First-principles data

Mo₂SSeTe₂, 2D sheet by PBEsol (remark: doubtful) → electron affinity 4.45 eV
AlIn₅P₆ (P4̄m2), O_P (site 2 of 3), 1/12 substitution by PBE → lattice constant a 4.120 Å, lattice constant c 17.41 Å, mean distance from the doped site to its 4 nearest neighbours 2.315 Å, change in volume per atom -2.998 %
C₆Mo₃Nb₂Zr (P2/m) by MACE-MPA-0 (machine-learned potential) → volume 11.2 Å³ per atom
S₂TlY (R3̄m), (112̄0) face, 5.9-Å-thick slab by LDA → ionization potential 4.52 eV